compound; system; functional; remark; total activation energy of diffusion (E_form + E_mig) in the [-110] direction, stoichiometric crystal at 300 °C [eV]; total activation energy of diffusion (E_form + E_mig), direction perpendicular to [-110], stoichiometric crystal at 300 °C [eV]
tungsten adatom on the silicon/tungsten-terminated (110) face of WSi2 (C11b); bulk-terminated surface; PBEsol; "the same calculation in r2SCAN missed its lab check on pure metals' adatoms; its lowest form is W on Si's site plus Si adatom; this ideal face wouldn't be stable in equilibrium; may not be converged with the cell's size"; 4.06; 4.03